Simulation summary

Within r²SCAN, S substituting for Te (next to 1 Hg and 3 Mg) in MgHg3SeTe3 [R3m] (1 in 12) is found to have a lattice constant a of 4.538 Å, a lattice constant c of 44.16 Å, a mean distance from the doped site to its 4 nearest neighbours of 2.557 Å and a change in volume per atom of -2.233 %.
Within r2SCAN+D3(BJ), Ga4In2Se3Te3 [Cm] is found to have a lattice constant a of 17.44 Å, a lattice constant b of 4.004 Å, a lattice constant c of 10.39 Å, a density of 5.352 g/cm³, a mean distance to the nearest neighbour of 2.551 Å and a β of the conventional cell of 105.2 °.
Li_Ag in AgAl7 [Fm-3m] (1 out of 4) was studied in r²SCAN, where its lattice constant a equals 8.015 Å, its mean distance from the doped site to its 12 nearest neighbours equals 2.810 Å and its change in volume per atom equals -0.170 %.
Rh4Sc5Zr [P4/mmm] was studied in r²SCAN, where its lattice constant a equals 3.216 Å and its lattice constant c equals 17.36 Å.